clean Ru(0001) surface, reaction Ru(tmm)(CO)3 → C7H5O3Ru* + H* (by C-H scission; Ru(tmm)(CO)3 = tricarbonyl(trimethylenemethane)ruthenium) at a full inhibitor layer of 1,3-diisopropylimidazol-2-ylidene (bound by IiPr → C9H15N2* + ½ H2; 1.9 per nm²), less one molecule per cell,, cell footprint 1.57 nm², gas pressure set to 10 Pa; transition-state theory on r²SCAN+rVV10 (remark: not checked against measurements; other bonds change too; with estimated vibrations); log10 of net reaction events per site per second at 150 °C, disregarding competing reactions 4.2; log10 of net reaction events per site per second at 250 °C, disregarding competing reactions 4.2; log10 of net reaction events per site per second at 350 °C, disregarding competing reactions 4.1
amorphous Al₂O₃ surface with an OH density of 7.2 nm⁻², reaction C8H17S* + H2 → OctSH + H* at a full inhibitor layer of 1-octanethiol (bound by OctSH + OH* → C8H17S* + H2O; 4.5 per nm²), simulation cell cross-section 1.11 nm²; ωB97M-V//r²SCAN+rVV10 (remark: r2SCAN+rVV10 missed its lab check on layers' densities and losses; one patch of a glass that a learned potential made; the slab has a lower form); energy barrier with respect to the adsorbed state 1.73 eV; TS energy relative to separated reactants 1.63 eV; E(adsorbed products) − E(separated reactants) 0.75 eV; reaction energy from the separated reactants to the separated products 1.88 eV; product desorption energy 1.13 eV
amorphous HfO₂ surface with an OH density of 6.7 nm⁻², reaction SiH3(nBu) → SiH2(nBu)* + H* (with one of the surface's OH pulled off it and onto the Si in the product's settled form, so that the unit has no bond to the surface; SiH3(nBu) = butylsilane), simulation cell cross-section 1.19 nm²; r²SCAN+rVV10 (remark: not checked against measurements; a product has no bond to the surface, and might desorb; one patch of a glass that a learned potential made); E(adsorbed products) − E(separated reactants), with the surface annealed -0.22 eV
amorphous SiO₂ surface with an OH density of 4.1 nm⁻², MoO2Cl2 adsorbed on a full inhibitor layer of octylphosphonic acid (bound by OctPO3H2 + OH* → PC8H18O3* + H2O; 4.1 per nm²), cell footprint 1.45 nm², gas pressure set to 10 Pa; transition-state theory on HSE06-D3(BJ)//r²SCAN+rVV10 (remark: not checked against measurements; one patch of a glass that a learned potential made; the slab has a lower form; with estimated vibrations); log10 of the equilibrium fractional coverage of the molecular (non-dissociated) precursor state at 400 °C, ignoring its reactions -9.0
clean W(110) surface, H2 adsorbed on a full inhibitor layer of diethyl sulfide (bound by Et2S → C2H5S* + C2H5*; 2.7 per nm²), simulation cell cross-section 1.48 nm²; transition-state theory on rev-vdW-DF2//r²SCAN+rVV10 (remark: r2SCAN+rVV10 missed its lab check on layers' densities and losses; the reference surface relaxed to a lower form); log10 of the molecular desorption rate constant in s⁻¹ at 150 °C 11.3; log10 of the molecular desorption rate constant in s⁻¹ at 250 °C 11.2; log10 of the molecular desorption rate constant in s⁻¹ at 350 °C 11.1; log10 of the molecular desorption rate constant in s⁻¹ at 450 °C 11.1
wurtzite CoO(0001) with 5.7 bridging OH per nm² (a model of cobalt's native oxide), reaction [C2H5O]* + Hf(NMe2)4 → NMe2* + [C2H5O]Hf(NMe2)3 (Hf(NMe2)4 = tetrakis(dimethylamido)hafnium) at a full inhibitor layer of ethanol (bound by EtOH + OH* → C2H5O* + H2O; 5.7 per nm²), less one molecule per cell,, 1.40 nm² cell, gas at 10 Pa; transition-state theory on HSE06-D3(BJ)//r²SCAN+rVV10 (remark: not checked against measurements; from a constrained structure, not a true saddle; with estimated vibrations); Arrhenius activation energy of the surface reaction starting from the adsorbed state at 250 °C 1.15 eV; log10(k/s⁻¹) from the adsorbed state at 250 °C -1.2; log10 of the reactive sticking probability at 250 °C -14.4
clean Cu(111) surface, reaction Ru(tmm)(CO)3 → Ru(CO)3* + tmm* (Ru(tmm)(CO)3 = tricarbonyl(trimethylenemethane)ruthenium) at a full inhibitor layer of butyltrihydroxysilane (bound by Si(nBu)(OH)3 → SiC4H11O3* + ½ H2; 5.4 per nm²), cell footprint 1.48 nm², gas pressure set to 10 Pa; transition-state theory on r²SCAN+rVV10 (remark: not checked against measurements; a surface atom is drawn up, over an unknown barrier; from a constrained structure, not a true saddle; its electronic state is in doubt; the reference layer relaxed to a lower form; with estimated vibrations); log10 of the forward prefactor in s⁻¹ at 250 °C, with the adsorbed state as the initial state 13.3; log10(k/s⁻¹) from the adsorbed state at 250 °C -27.1
TiN(111), with a full layer of O in the places of the next N, and H on one O in three, reaction O-H* + Hf(MeCp)2Me(OMe) → O-Hf(MeCp)2(OMe)* + CH4 (Hf(MeCp)2Me(OMe) = methoxo(methyl)bis(methylcyclopentadienyl)hafnium), 1.62 nm² cell, gas at 10 Pa; transition-state theory on optB88-vdW//r²SCAN+rVV10 (remark: not checked against measurements); Arrhenius activation energy for desorption of the gaseous product at 250 °C 0.17 eV; log10 of the desorption rate constant of the gaseous product in s⁻¹ at 250 °C 11.4
clean (111) face of CoSi₂ exposing a Si-Co-Si triple layer, reaction Hf(NMe2)4 → C8H23HfN4* + H* (by C-H scission; Hf(NMe2)4 = tetrakis(dimethylamido)hafnium), simulation cell cross-section 1.10 nm²; r²SCAN+rVV10; ZPE correction to ETS (reference: separated reactants) 0.08 eV
clean Pt(111) surface, MoCl5 adsorbed on a full inhibitor layer of butanethiol (bound by BuSH → C4H9S* + ½ H2; 5.4 per nm²), less one molecule per cell,, simulation cell cross-section 1.67 nm²; r²SCAN+rVV10 (remark: the inhibitors move aside, over an unknown barrier); shortest distance from the molecule's Mo to the surface's Pt 2.76 Å; shortest distance from the molecule's Cl to the surface's Pt 2.33 Å; closest Mo···S contact, Mo of the molecule to S of an inhibitor 2.50 Å; precursor Mo height above the top non-hydrogen atom of the undisturbed layer -3.9 Å; net Bader charge of the adsorbed molecule -0.79 e
dimerized Si(100)-(2×1) surface saturated with one H atom per dimer atom, reaction Si-H* + Hf(OiPr)4 → Si-Hf(OiPr)3* + iPrOH (Hf(OiPr)4 = tetraisopropoxohafnium), cell footprint 2.36 nm², gas pressure set to 10 Pa; transition-state theory on ωB97M-V//r²SCAN+rVV10 (remark: r2SCAN+rVV10 missed its lab check on sticking probabilities; with estimated vibrations); log10 of net reaction events per site per second at 150 °C, disregarding competing reactions -8.3; log10 of net reaction events per site per second at 250 °C, disregarding competing reactions -7.2; log10 of net reaction events per site per second at 350 °C, disregarding competing reactions -6.5; log10 of net reaction events per site per second at 450 °C, disregarding competing reactions -6.0
clean NiSi(010) (Pnma setting, b the shortest axis), reaction Hf(NMe2)4 → C8H23HfN4* + H* (by C-H scission; Hf(NMe2)4 = tetrakis(dimethylamido)hafnium), simulation cell cross-section 1.13 nm²; rev-vdW-DF2//r²SCAN+rVV10 (remark: not checked against measurements; the slab has a lower form); E(adsorbed products) − E(separated reactants) -2.13 eV
bare C54-TiSi₂(001) slab, reaction Hf(NMe2)4 → C8H23HfN4* + H* (by C-H scission; Hf(NMe2)4 = tetrakis(dimethylamido)hafnium) at a full inhibitor layer of butylphosphonic acid (bound by BuPO3H2 → PC4H10O3* + H*; 3.8 per nm²), cell footprint 1.57 nm², gas pressure set to 10 Pa; transition-state theory on rev-vdW-DF2//r²SCAN+rVV10 (remark: not checked against measurements; an unconfirmed saddle; the slab has a lower form; with estimated vibrations); log10(k/s⁻¹) from the adsorbed state at 250 °C -7.4
clean Mo(110) surface, (1,3-cyclohexadiene)(p-cymene)ruthenium adsorbed, simulation cell cross-section 1.12 nm²; r²SCAN+rVV10 (remark: crowded by its periodic images; the adsorbed molecule has a nearly broken bond); adsorption energy for molecular (undissociated) adsorption, negative if favourable -5.40 eV
disordered RuO₂ layer on Ru(0001), with 3.8 OH per nm² (a model of ruthenium's native oxide), reaction [C4H9S]* + HfCl4 → Cl* + [C4H9S]HfCl3 at a full inhibitor layer of butanethiol (bound by BuSH + OH* → C4H9S* + H2O; 3.8 per nm²), simulation cell cross-section 1.57 nm²; rev-vdW-DF2//r²SCAN+rVV10 (remark: not checked against measurements; from a constrained structure, not a true saddle; its electronic state is in doubt; one patch of a glass that a learned potential made); TS energy relative to separated reactants 0.17 eV; energy barrier with respect to the adsorbed state 1.24 eV
uncovered cubic TaN(100) in a distorted form, reaction [C2H3O2]* + MoO2Cl2 → Cl* + [C2H3O2]MoO2Cl* at a full inhibitor layer of acetic acid (bound by AcOH → C2H3O2* + ½ H2; 5.2 per nm²), simulation cell cross-section 1.54 nm²; r²SCAN+rVV10 (remark: not checked against measurements; in the adsorbed product the ligand only bridges to the surface; its electronic state is in doubt; the ideal slab's distortion is peculiar to this cell); E(adsorbed products) − E(separated reactants) -0.73 eV
amorphous Si3N4 with 4.3 NH2 and 4.3 NH per nm², reaction N-H* + MoCl5 → N-MoCl4* + HCl at a full inhibitor layer of phenol (bound by phenol → C6H5O* + H*; 1.7 per nm²), less one molecule per cell,, 1.16 nm² cell, gas at 10 Pa; transition-state theory on r²SCAN+rVV10 (remark: not checked against measurements; its edge-sharing tetrahedra may be unusually reactive; one patch of a glass that a learned potential made; the slab has a lower form; with estimated vibrations); log10 kr (reverse reaction, kr in s⁻¹) at 400 °C 9.3; log10 of the reactive sticking probability at 400 °C -0.3
clean Co(0001) surface, reaction Ru(EtCp)(dmpd) → C14H19Ru* + H* (by C-H scission; Ru(EtCp)(dmpd) = (2,4-dimethylpentadienyl)(ethylcyclopentadienyl)ruthenium), simulation cell cross-section 0.84 nm²; RPBE//r²SCAN+rVV10 (remark: not checked against measurements); E(adsorbed products) − E(separated reactants), with the surface annealed 1.26 eV
hydroxylated monoclinic ZrO2(-111), with 4.5 bridging OH per nm², carrying the product of O-H* + Ru(PhEt)(Et-chd) → O-Ru(PhEt)(Et-chd·H)*, reaction Ru(PhEt)(Et-chd·H)* + H2 → Ru(Et-chd·H)(H2)* + PhEt (with further changes of bonds, with the co-reactant's H-H bond parted), simulation cell cross-section 1.33 nm²; r²SCAN+rVV10 (remark: not checked against measurements; a lower path may exist; an unconfirmed saddle; other bonds change too; the saddle may be that of another motion); energy barrier with respect to the adsorbed state 1.32 eV; TS energy relative to separated reactants 1.06 eV
amorphous WO3 with 4.1 OH per nm² (a model of tungsten's native oxide), carrying the product of Mo(C6H6)2 → Mo(C6H6)* + C6H6, reaction Mo(C6H6)* + H2 → MoH(C6H6)* + H* (with that H on an atom that held the fragment), 1.46 nm² cell; optB88-vdW//r²SCAN+rVV10 (remark: not checked against measurements; a higher saddle may lie on the way; a lower path may exist; a spin crossing wasn't calculated; its electronic state is in doubt; one patch of a glass that a learned potential made; the precursor's own reaction is doubtful); energy barrier with respect to the adsorbed state 0.99 eV; TS energy relative to separated reactants 0.86 eV
H-terminated Si₀.₅Ge₀.₅(100)-(2×1) (one H per dimer atom), MoO2Cl2 adsorbed, simulation cell cross-section 1.22 nm²; transition-state theory on r²SCAN+rVV10 (remark: not checked against measurements; one random arrangement of the alloy); log10 of the molecular desorption rate constant in s⁻¹ at 150 °C 12.3
amorphous TiO2 with 4.1 OH per nm², carrying the product of Ru(acac)2(CO)2 → Ru(acac)2(CO)* + CO, reaction Ru(acac)2(CO)* + H2 → RuH(acac)(CO)* + Hacac, cell footprint 1.46 nm², gas pressure set to 10 Pa; transition-state theory on rev-vdW-DF2//r²SCAN+rVV10 (remark: not checked against measurements; one patch of a glass that a learned potential made); log10 of net reaction events per site per second at 150 °C, disregarding competing reactions -9.4; log10 of net reaction events per site per second at 250 °C, disregarding competing reactions -7.3; log10 of net reaction events per site per second at 350 °C, disregarding competing reactions -5.9; log10 of net reaction events per site per second at 450 °C, disregarding competing reactions -4.8
a-MoO₃ with 4.1 OH/nm² (Mo native oxide model), reaction C4H9S* + H2 → BuSH + H* at a full inhibitor layer of butanethiol (bound by BuSH + OH* → C4H9S* + H2O; 4.1 per nm²), simulation cell cross-section 1.46 nm²; r²SCAN+rVV10 (remark: one patch of a glass that a learned potential made); Bader charge of the reacting S atom at the transition state -0.45 e
bare Rh(111), MoCl5 adsorbed on a full inhibitor layer of butanethiol (bound by BuSH → C4H9S* + ½ H2; 7.0 per nm²), less one molecule per cell,, 0.99 nm² cell, gas at 10 Pa; transition-state theory on rev-vdW-DF2//r²SCAN+rVV10 (remark: not checked against measurements; each molecule is taken to wait as the bound ion; its electronic state is in doubt; r2SCAN+rVV10's magnetism here may be an artefact; the adsorbed precursor is ionized, so this holds only at about one per cell; the reference layer relaxed to a lower form; with estimated vibrations); log10 of the equilibrium fractional coverage of the molecular (non-dissociated) precursor state at 400 °C, ignoring its reactions -4.9